Computed values

Crystal  System  Theory  Remark  Result
thermal ALD of CoSi on Co/Si-terminated CoSi(100) from CoCp(CO)2, then SiCl4, then H2  doses: 10 Pa for 2 s then 100 Pa for 10 s then 100 Pa for 10 s, with 5 s purges  a mean-field microkinetic model on rev-vdW-DF2 (worse than guessing on published processes)  this model missed its lab check; growth from the precursor alone may be false; the model has no sink for the precursor's carbon, so any that stays limits growth; no growth of CoSi, with solid C favoured; that may be false, as this functional puts deposition too far uphill  net Co growth per cycle (100 °C) 0.00 atoms/nm²; net Si growth per cycle (100 °C) 0.00 atoms/nm²
thermal ALD of CoSi2 on Si-terminated CoSi2(111) from Co(iPr-dad)2, then SiCl4, then H2  doses: 10 Pa for 2 s then 100 Pa for 10 s then 100 Pa for 10 s, with 5 s purges, iPr-dad: 1,4-diisopropyl-1,4-diazabutadiene  a mean-field microkinetic model on rev-vdW-DF2 (worse than guessing on published processes)  this model missed its lab check; growth from the precursor alone may be false; the model has no sink for the precursor's carbon, so any that stays limits growth; no growth of CoSi2, with solid Si3N4 favoured; that may be false, as this functional puts deposition too far uphill  net Co growth per cycle (200 °C) 0.00 atoms/nm²; net Si growth per cycle (200 °C) 0.00 atoms/nm²; net Co growth per cycle (300 °C) 0.00 atoms/nm²; net Si growth per cycle (300 °C) 0.00 atoms/nm²